Computed values

Compound & Symmetry & Method & Transverse speed of sound in a polycrystal [km/s] & Elastic Debye temperature [K] \\
\hline
Al$_{3}$P$_{2}$As & Cm, #8 & MACE-MPA-0 (machine-learned potential) & 3.701 & 442.4 \\